{"formula": "SmRhSn", "sg": "P-62m", "xc": "DFT (r2SCAN)", "volume [A^3/atom]": 22}
{"formula": "Sb6O13", "sg": "Imm2", "xc": "DFT (r2SCAN)", "volume [A^3/atom]": 14}
{"formula": "LiPdCuAu", "sg": "P4/nmm", "case": "spin polarization neglected", "xc": "DFT (r2SCAN)", "volume [A^3/atom]": 14}
{"formula": "Zr2Fe3Zn", "sg": "P6_3/mmc", "xc": "DFT (r2SCAN)", "volume [A^3/atom]": 15}